Computed values

formula, space group, system, functional, remark, result
trigonal TlMnVBr₆, "P312, No. 149", "neutral interstitial H (Hᵢ), cell size N_atoms = 27", DFT (PBEsol), -, N(E) within ~0.4 eV of EF 0.425 states/eV per atom; electron spin polarization in an energy window around EF 100 %; total spin moment ms of the cell 22 μ_B; highest spin moment of any atom 4.397 μ_B
Ti₂AlN MAX phase, -, -, DFT-LDA, -, N(E) within ~0.4 eV of EF 0.452 states/eV per atom
MgY2Cd4, C2/m, -, DFT (r2SCAN), -, N(E) within ~0.4 eV of EF 0.610 states/eV per atom; Voigt–Reuss–Hill shear modulus 22.94 GPa; Young's modulus (Voigt–Reuss–Hill average) 61.01 GPa; Hill-averaged Poisson ratio 0.330; longitudinal sound velocity vl (polycrystalline) 3.760 km s⁻¹; transverse elastic wave velocity in the polycrystal 1.895 km s⁻¹
monoclinic BaPt₂Sb₂, "C2/m, No. 12", "neutral Sb-site vacancy (V_Sb) (4-fold site), cell size N_atoms = 40", DFT (PBEsol), -, N(E) within ~0.4 eV of EF 0.484 states/eV per atom
Nb2Ru3In, P4/mmm, "neutral Ru-on-In antisite, 24-atom cell", DFT (PBEsol), -, N(E) within ~0.4 eV of EF 0.912 states/eV per atom
triclinic YRuAl₁₁, "P1̄, No. 2", "neutral Al-site vacancy (V_Al) (next to 8 Al and 2 Ru), cell size N_atoms = 26", r2SCAN+SOC, -, N(E) within ~0.4 eV of EF 0.370 states/eV per atom
tetragonal Ba₂Sc₂Sb₂P, "I4/mmm, No. 139", -, DFT (PBEsol), -, N(E) within ~0.4 eV of EF 0.800 states/eV per atom
cubic NbCr, "Pm3̄m, No. 221", "neutral Nb-site vacancy (V_Nb), cell size N_atoms = 32", r2SCAN-L, -, N(E) within ~0.4 eV of EF 1.190 states/eV per atom
tetragonal ZrPd₅Ag₂, "I4/mmm, No. 139", -, hybrid DFT (HSE06), -, N(E) within ~0.4 eV of EF 0.288 states/eV per atom
tetragonal Zr₅TaGe₄, "P4/m, No. 83", "neutral native Ge interstitial (Geᵢ), cell size N_atoms = 30", DFT (PBEsol), -, N(E) within ~0.4 eV of EF 0.505 states/eV per atom
tetragonal PtPd₅As, "P4/mmm, No. 123", "neutral Pd-site vacancy (V_Pd) (11-fold site), cell size N_atoms = 28", DFT (PBEsol), -, N(E) within ~0.4 eV of EF 0.850 states/eV per atom
rhombohedral Mo₃Ir₂Cu₃, "R32, No. 155", -, r2SCAN+SOC, -, N(E) within ~0.4 eV of EF 0.650 states/eV per atom
monoclinic Y₄RuIr, "C2/c, No. 15", "neutral Y-site vacancy (V_Y) (12-fold site), cell size N_atoms = 24", DFT (r2SCAN), -, N(E) within ~0.4 eV of EF 0.697 states/eV per atom
tetragonal Ti₂Sn, "I4/mmm, No. 139", -, DFT (PBEsol), -, N(E) within ~0.4 eV of EF 1.000 states/eV per atom
tetragonal MgTiRh₄Zn₂, "P4/mmm, No. 123", "Cd atom occupying a Zn lattice site (Cd_Zn) (site 1 of 2), substitution level 1/8", r2SCAN+SOC, -, N(E) within ~0.4 eV of EF 0.402 states/eV per atom
NbRhNi, Amm2, "Ti substituting for Nb (next to 2 Nb, 4 Ni and 6 Rh), 8.33% Ti", optPBE-vdW, -, N(E) within ~0.4 eV of EF 0.744 states/eV per atom
tetragonal ScRuPtSn, "I4̄m2, No. 119", "Ge atom occupying a Sn lattice site (Ge_Sn), substitution level 1/8", DFT (r2SCAN), -, N(E) within ~0.4 eV of EF 0.268 states/eV per atom
cubic Ag₇Sn, "Fm3̄m, No. 225", -, DFT-LDA, doubtful, N(E) within ~0.4 eV of EF 0.301 states/eV per atom
trigonal Ag₈CuIn₅, "P3m1, No. 156", "Pt atom occupying an Ag lattice site (Pt_Ag) (site 2 of 8), x_Pt = 12.5%", HISS, -, N(E) within ~0.4 eV of EF 0.262 states/eV per atom
monoclinic Ca₂Ir₂GaAl, "C2/c, No. 15", -, BLYP, -, N(E) within ~0.4 eV of EF 0.407 states/eV per atom
orthorhombic MgLa₂Zn₄In₃, "C222, No. 21", "Hg atom occupying an In lattice site (Hg_In) (4-fold site), substitution level 1/9", DFT-LDA, -, N(E) within ~0.4 eV of EF 0.417 states/eV per atom
ScPt2Sn, P63/mmc, "neutral O interstitial, 32-atom cell", HSE12s, -, N(E) within ~0.4 eV of EF 0.305 states/eV per atom
tetragonal CuHf₂Bi₃, "P4̄m2, No. 115", "Sb atom occupying a Bi lattice site (Sb_Bi) (8-fold site), substitution level 1/12", hybrid DFT (HSE06), -, N(E) within ~0.4 eV of EF 0.406 states/eV per atom
tetragonal HfV₂WN₂, "P4mm, No. 99", "P atom occupying a N lattice site (P_N) (next to 4 Hf, 1 V and 1 W), x_P = 25%", DFT-LDA, -, N(E) within ~0.4 eV of EF 0.655 states/eV per atom
Cd6S5Se, P2/m, "Br substituting for Se, 1 in 4", DFT (PBEsol), -, N(E) within ~0.4 eV of EF 0.057 states/eV per atom
rhombohedral Pd₃Se₈, "R3̄, No. 148", "Cu atom occupying a Pd lattice site (Cu_Pd), substitution level 1/9", hybrid DFT (HSE06), -, N(E) within ~0.4 eV of EF 0.416 states/eV per atom
tetragonal PtPd₁₂Bi₃, "P4/mmm, No. 123", -, MS0, -, N(E) within ~0.4 eV of EF 0.779 states/eV per atom
cubic PuIr₂, "Fd3̄m, No. 227", -, DFT (PBEsol), -, N(E) within ~0.4 eV of EF 2.131 states/eV per atom; electron spin polarization in an energy window around EF 72.18 %; highest spin moment of any atom 4.759 μ_B
tetragonal ZrS, "P4/nmm, No. 129", -, DFT-LDA, -, N(E) within ~0.4 eV of EF 0.633 states/eV per atom
trigonal PdZn₂F₆, "P3̄1m, No. 162", "neutral interstitial H (Hᵢ), cell size N_atoms = 27", DFT (PBEsol), "doubtful: a missing or small moment may come from starting with too little spin, or none", N(E) within ~0.4 eV of EF 0.547 states/eV per atom
Cu2SiTe4, P-42m, "Ag substituting for Cu, 1 in 8", r2SCAN+SOC, -, N(E) within ~0.4 eV of EF 0.607 states/eV per atom
orthorhombic Sn₅Ge₂Si₃, "Imm2, No. 44", "neutral Ge-site vacancy (V_Ge) (site 1 of 2), cell size N_atoms = 30", HISS, -, N(E) within ~0.4 eV of EF 0.124 states/eV per atom